Simulation summary

compound, system, theory, remark, result
an O vacancy near the interface of amorphous SiO2 on amorphous InGaZnO4, "0.7 Å into the amorphous InGaZnO4 from interface 2, at a site bonded to 1 In + 1 Si + 1 Zn", TASK, one site in one model; one charge is only metastable; the glass itself may hold the carrier; a lower structure may be missing; the same calculation in HSE06 missed its lab check, transition level above valence band of amorphous InGaZnO4 (+2/+1) 2.81 eV; transition level above valence band of amorphous InGaZnO4 (+2/0) 2.49 eV
defect complex of an oxygen vacancy and an added selenium atom near the a-Al2O3/a-InGaZnO4 heterointerface, at a depth of 0.6 Å in amorphous Al2O3 from interface 1, TASK, one site in one model; a metastable level in HSE06; includes a wider rearrangement of the stack; the same calculation in HSE06 missed its lab check, transition level above valence band of amorphous InGaZnO4 (+2/+1) 1.43 eV; transition level above valence band of amorphous InGaZnO4 (+1/0) 1.03 eV